Simulation summary

Formula; Symmetry; Case; Functional; Remark; Result; observed
layered hexagonal (held flat) AlN with Zn on 16.7% of the cation sites and Si on 16.7% of the cation sites; -; stress-free, one quasi-random Al32Zn8Si8N48 cell; DFT-r2SCAN; not checked against measurements; "lattice constant a 3.283 Å; lattice constant c 4.217 Å"; -
half-Heusler MgPtSb; F-43m; -; DFT-PBEsol; -; lattice constant a 6.2773 Å; a = 6.263 Å (filled zincblende type)